First-principles data

At the RPBE on r2SCAN geometries level, the recoil ejection of OH from the surface of initially bare amorphous HfO2, then modified (added HBr: 0.8 per nm²) (kick along the outward normal to the group OH as a whole, which has 2 O-Hf bonds to the surface and whose O lies 1.17 Å below the highest atom, 1.19 nm² cell at 0 K) (remark: not checked against measurements; a learned potential made the glass) shows a frozen-atom removal energy (to take neutral OH far away with every atom frozen) of 5.97 eV.

At the r2SCAN+rVV10 on r2SCAN geometries level, the recoil ejection of N from the surface of TiN(111), with a full layer of O in the places of the next N (momentum imparted along the outward normal to N lying 2.18 Å below the uppermost atom and held to the surface by 6 N-Ti bonds, 0.93 nm² surface cell at 0 K) (remark: not checked against measurements) shows a frozen-atom removal energy (to take neutral N far away with every atom frozen) of 8.33 eV.

At the DFT (r2SCAN) level, the recoil ejection of H2O from the surface of hydroxylated monoclinic ZrO2(-111), with 2.3 terminal OH, 2.3 bridging OH and 2.3 H2O per nm² (kick along the outward normal to the group H2O as a whole, which has 1 O-Zr bond to the surface and whose O lies 0.23 Å below the highest atom, 1.33 nm² cell at 0 K) (remark: not checked against measurements) shows a frozen-atom removal energy (to take neutral H2O far away with every atom frozen) of 1.56 eV.

At the r2SCAN+rVV10 on r2SCAN geometries level, the recoil ejection of Mo from the surface of initially clean Mo(100) with 1.3 S atoms added per nm² (surface-normal outward recoil, Mo with 9 Mo-Mo / 1 Mo-S bonds to the surface, 1.42 Å below the topmost atom, lateral cell 0.79 nm², 0 K) (remark: the same calculation in r2SCAN missed its lab check on differences between elements' cohesive energies; r2SCAN probably overstates the slab's magnetism) shows a frozen-atom removal energy (to take neutral Mo far away with every atom frozen) of 6.99 eV.

At the DFT (r2SCAN) level, the recoil ejection of CuN from the surface of initially clean Cu(111) with 4.6 N atoms added per nm² (kick along the outward normal to the entire CuN group with the ligands it shares with neighbours, 8 Cu–Cu, 1 Cu–N and 3 N–Cu surface bonds, Cu 0.27 Å beneath the top atom, cell area 0.66 nm², 0 K) (remark: this method missed its lab check on differences between elements' cohesive energies) shows a frozen-atom removal energy (to take neutral CuN far away with every atom frozen) of 7.08 eV.

According to r2SCAN+rVV10 on r2SCAN geometries, the recoil ejection of F from the surface of α-cristobalite SiO₂ (101) face, 4.9 single silanols per square nanometre, after adding 0.6 HF units per square nanometre (F bonded to 1 surface Si atom and 1.62 Å lower than the highest atom, initial velocity along the outward normal, 1.63 nm² supercell, T = 0 K) (remark: not checked against measurements) has a frozen-atom removal energy (to take neutral F far away with every atom frozen) of 7.20 eV.